a search for hops corrected in HSE06 (with a learned potential, which alone relaxed some or all structures) run on DyPaO4 (space group I41/a), ion: H, by: interstitial, directions: 3 (remark: here with no correction for the supercell's size) finished: 3D migration barrier of interstitial H (HSE06) = 0.36 eV
a search for hops corrected in HSE06 (with a learned potential, which alone relaxed some or all structures) run on α-molybdenum(VI) oxide, ion: H, by: interstitial, directions: 3 finished: 3D migration barrier of interstitial H (HSE06) = 0.61 eV
a search for hops corrected in HSE06 (with a learned potential, which alone relaxed some or all structures) run on K2DyReO6 (space group Fm-3m), ion: H, by: interstitial, directions: 3 (remark: here with no correction for the supercell's size) finished: 3D migration barrier of interstitial H (HSE06) = 0.82 eV
a search for hops corrected in HSE06 (with a learned potential, which alone relaxed some or all structures) run on alpha-iron(III) oxide (space group R-3c), ion: H, by: interstitial, directions: 3 finished: 3D migration barrier of interstitial H (HSE06) = 0.67 eV
a search for hops corrected in HSE06 (with a learned potential, which alone relaxed some or all structures) run on Sr5Ga6O14 (space group P21/c) finished: 3D migration barrier of interstitial H (HSE06) = 1.17 eV
a search for hops corrected in HSE06 (with a learned potential, which alone relaxed some or all structures) run on double perovskite Ba2ScNbO6 (space group Fm-3m), ion: H, by: interstitial, directions: 3 finished: 3D migration barrier of interstitial H (HSE06) = 0.48 eV